{"formula": "Sn2SbTe4", "sg": "C2/m, No. 12", "xc": "r2SCAN+rVV10", "elongation of the equilibrium crystal habit": 1.13, "flatness of the crystal's equilibrium form": 1.277, "proportion of the equilibrium particle surface occupied by the dominant facet type [%]": 25, "Wulff-averaged surface energy [J m⁻²]": 0.29, "formation energy of a 5 nm nanoparticle [eV atom⁻¹]": -0.079, "degree of sphericity of the equilibrium crystal habit": 0.91}